Simulation summary

Q: What does DFT-r2SCAN give for an O atom (bonded to 2 In, 1 Ga and 1 Zn; 2.59 Å from the defect) at an O vacancy holding two H (charge +2; as one H on metal and a hydroxyl; the missing O was bonded to 2 In and 2 Zn; nearest metals In at 2.0 Å, In at 2.2 Å, Zn at 2.2 Å, Zn at 2.3 Å and Ga at 3.4 Å) in low-density amorphous structure of InGaZnO<sub>4</sub> at 5.24 grams per cubic centimetre (remark: such values missed their lab check; a learned potential made the glass)?
A: The C_Q (e²qQ/h) of ¹⁷O is 2.43 MHz and the asymmetry η<sub>Q</sub> of the quadrupole coupling tensor is 0.55.

Q: What does LAK on r²SCAN geometries give for an O atom (bonded to 2 Ga and 1 Zn at 1.83 to 2.01 Å) in amorphous Ga-Zn mixed oxide with a molar Ga-to-Zn ratio of 1:1 (defect-free, quenched sample 2) (remark: such values missed their lab check; a learned potential made the glass)?
A: The C_Q (e²qQ/h) of ¹⁷O is 5.71 MHz.

Q: What does HSE06 on r²SCAN geometries give for an O atom (bonded to 1 In and 2 Zn; to 2 In and 2 Zn without the defect; 2.00 Å from the defect) at interstitial H (charge -1; as a hydroxyl; nearest metals In at 2.5 Å, Zn at 2.7 Å, In at 2.8 Å, In at 2.8 Å and In at 3.1 Å) in amorphous In-Ga-Zn-O (In:Ga:Zn = 2:1:3) (remark: such values missed their lab check; a learned potential made the glass; it may ionize in a larger cell; metals trap two of the electrons, and in HSE06 such forms are almost never as stable as charge +1; includes a lasting rearrangement of the glass)?
A: The C_Q (e²qQ/h) of ¹⁷O is 4.59 MHz.

Q: What does HSE06 on r²SCAN geometries give for an O atom (bonded to 4 Zn; 3.23 Å from the defect) at an O vacancy (charge +2; the missing O was bonded to 4 Zn; nearest metals Zn at 2.4 Å, Zn at 2.5 Å, Zn at 2.5 Å, Zn at 2.7 Å and Zn at 3.6 Å) in amorphous Ga-Zn oxide (Ga:Zn = 1:5) (remark: such values missed their lab check; a learned potential made the glass)?
A: The C_Q (e²qQ/h) of ¹⁷O is 1.37 MHz.

Q: What does LAK on r²SCAN geometries give for an O atom (bonded to 3 In; to 4 In without the defect; 1.86 Å from the defect) at an O vacancy (charge +2; the missing O was bonded to 4 In; nearest metals In at 2.1 Å, In at 2.2 Å, In at 2.3 Å, In at 2.7 Å and In at 3.5 Å) in amorphous In2O3 (remark: such values missed their lab check; a learned potential made the glass; the structure isn't a minimum in HSE06; includes a lasting rearrangement of the glass)?
A: The C_Q (e²qQ/h) of ¹⁷O is 6.14 MHz.

Task: estimate the HSE06 on r²SCAN geometries result for an O atom (bonded to 1 In and 2 Ga; 3.93 Å from the defect) at an O vacancy holding one H (charge -1; as H on metal; the missing O was bonded to 1 In and 2 Ga; nearest metals Ga at 1.9 Å, In at 2.0 Å, Ga at 2.4 Å, Ga at 3.4 Å and Ga at 3.6 Å) in amorphous In-Ga mixed oxide with a molar In-to-Ga ratio of 1:5 (remark: such values missed their lab check; a learned potential made the glass; metals trap two of the electrons, and in HSE06 such forms are almost never as stable as charge +1).
Answer: C_Q (e²qQ/h) of ¹⁷O 4.78 MHz

Task: estimate the LAK on r²SCAN geometries result for an O atom (bonded to 2 In and 1 Zn; 3.15 Å from the defect) at an O vacancy holding one H (charge +1; as H on metal; the missing O was bonded to 1 Ga and 2 Zn; nearest metals Ga at 1.8 Å, Zn at 2.0 Å, Zn at 2.3 Å, Zn at 2.9 Å and Zn at 3.2 Å) in amorphous In-Ga-Zn-O (In:Ga:Zn = 5:1:3) (remark: such values missed their lab check; a learned potential made the glass).
Answer: C_Q (e²qQ/h) of ¹⁷O 5.29 MHz

Task: estimate the HSE06 on r²SCAN geometries result for an O atom (bonded to 2 In and 1 Ga; 2.43 Å from the defect) at an O vacancy holding one H (charge +1; as H on metal; the missing O was bonded to 2 In and 1 Ga; nearest metals Ga at 1.7 Å, In at 2.1 Å, In at 2.8 Å, Ga at 3.1 Å and Ga at 3.2 Å) in amorphous In-Ga oxide (In:Ga = 1:1) (remark: such values missed their lab check; a learned potential made the glass).
Answer: C_Q (e²qQ/h) of ¹⁷O 6.51 MHz